Simulation summary

We ran r²SCAN+U on MnScO3 [P-1] and found that its volume per atom is 11.1 Å³/atom.
We ran DFT-r2SCAN on tetragonal MnFeAl$_4$ [P4/mmm, No. 123] and found that its bulk modulus is 116 GPa.
When cubic ZnTi$_2$Te$_4$ [Fd$\bar{3}$m, No. 227] is calculated with DFT-r2SCAN, the site magnetic moment (max.) is 0.94 μB, the μ_0M_s is 0.12 T, the spin polarization ratio at the Fermi energy (absolute value) is 98 % and the energy of the lowest non-ferromagnetic order relative to the ferromagnetic state is 9 meV per magnetic atom.
When SrTa2H7 [Fd-3m] is calculated with DFT-r2SCAN, the crystal density is 8.23 g/cm3, the atomization energy per atom is 3.76 eV atom⁻¹ and the D(E$_F$) is 0.135 per eV per atom.
We ran PBEsol+DMFT at 600 K, paramagnetic on MgV3Si2O8 [R-3m] (double counting: following, bands: pbesol, kelvin: 600) and found that its E$_g$ (DMFT, paramagnetic) is 2.6 eV, its largest long-time local moment (z component, paramagnetic DMFT) is 2.88 μB and its maximum instantaneous local moment along a single axis (DMFT) is 2.97 μB.
When Zn2Al2O5 [P63/mmc] is calculated with DFT-r2SCAN, the volume per atom is 11.3 Å³/atom.
When Co2TiIn [Pmma] is calculated with DFT-r2SCAN, the G-modulus is 60 GPa and the Young modulus is 155 GPa.
We ran r²SCAN+rVV10 on tetragonal In$_2$GeS [I$\bar{4}$2d, No. 122] and found that its crystal density is 5.06 g/cm3, its signed distance to the hull of all other phases (positive above) is 32 meV per atom and its atomization energy per atom is 3.42 eV atom⁻¹.
When triclinic HoTi$_2$Al [P$\bar{1}$, No. 2] (without spin polarization) is calculated with DFT-r2SCAN, the ΔH$_f$ is -0.22 eV atom⁻¹.
We ran DFT-r2SCAN on Sr4CoN3 [P42/mmc] and found that its calculated bandgap energy is 0.00 eV.
We ran DFT-r2SCAN on hexagonal LiCa$_2$Mn$_2$P$_3$ [P6$_3$/mmc, No. 194] and found that its ΔH$_f$ is -1.05 eV atom⁻¹.
When orthorhombic BeP$_2$ [Pna2$_1$, No. 33] is calculated with r²SCAN+rVV10, the crystal density is 2.41 g/cm3 and the atomization energy per atom is 4.03 eV atom⁻¹. Experiment gives BeP2 (phase not stated) a density of 2.49 g/cm³.
When tetragonal Y$_2$MgPdO$_5$ [P4$_2$/mmc, No. 131] is calculated with DFT-r2SCAN, the volume per atom is 12.3 Å³/atom.
We ran DFT-r2SCAN on the (001) tetragonal Ti$_6$Al$_2$N surface [I4/mmm, No. 139] and found that its γ$_{surf}$ is 1.91 J m⁻².
We ran r²SCAN+rVV10 on tetragonal Li$_2$Ba$_4$TiTcO$_6$F$_6$ [I4/mmm, No. 139] and found that its ΔH$_f$ is -3.37 eV atom⁻¹.
When MnFe5Ga2N8 [P-42m] is calculated with DFT-r2SCAN, the volume per atom is 11.1 Å³/atom.
When orthorhombic Sr$_3$PbSe$_4$ [Cmcm, No. 63] is calculated with DFT-HSE06, the calculated bandgap energy is 1.28 eV.
When orthorhombic BaZrSnO$_5$ [Amm2, No. 38] is calculated with DFT-r2SCAN, the crystal density is 6.31 g/cm3, the signed distance to the hull of all other phases (positive above) is 132 meV per atom and the atomization energy per atom is 5.98 eV atom⁻¹.
We ran r²SCAN+U on rhombohedral Co$_{13}$O$_{16}$ [R$\bar{3}$m, No. 166] and found that its volume per atom is 9.5 Å³/atom.
When triclinic Na$_2$W$_4$O$_{13}$ [P$\bar{1}$, No. 2] is calculated with DFT-r2SCAN, the crystal density is 6.50 g/cm3, the signed distance to the hull of all other phases (positive above) is 69 meV per atom and the atomization energy per atom is 5.98 eV atom⁻¹.
When triclinic CsK$_4$BaMg$_8$Ga$_8$(NO)F$_{48}$·2H$_2$O [P1, No. 1] is calculated with DFT-r2SCAN, the volume per atom is 13.9 Å³/atom.
When triclinic Bi$_4$O$_7$ [P$\bar{1}$, No. 2] is calculated with DFT-r2SCAN, the crystal density is 9.15 g/cm3, the signed distance to the hull of all other phases (positive above) is -13 meV per atom and the atomization energy per atom is 3.83 eV atom⁻¹.
We ran PBEsol+DMFT at 600 K with a fixed double counting on Ni2GaSiS4 [I-4] (double counting: fixed, bands: pbesol, kelvin: 600) and found that its relative DMFT spectral weight of the magnetic ions at the poorer gap edge (taken as 0 for no gap or a gap set by a wide band) is 0.00 %.
We ran r²SCAN+rVV10 on trigonal SiP$_2$N$_4$S [P$\bar{3}$, No. 147] and found that its volume per atom is 13.3 Å³/atom.